1. interstitial O at the asymmetric 53° grain boundary (12 -10 -2 3)/(-4 -6 10 13) in hcp Ru, site ranked 30 of 161 from the most stable by a learned potential, 0.77 solute atoms per nm²: RPBE (remark: not checked against measurements) segregation energy from its most stable site in bulk Ru (negative if bound) -1.65 eV